| formula | symmetry | functional | electronic density of states near the Fermi level (within about 0.4 eV) [states/eV per atom] |
|---|---|---|---|
| Ta₆CrOsRu₄ | Immm, #71 | HSE06 | 0.630 |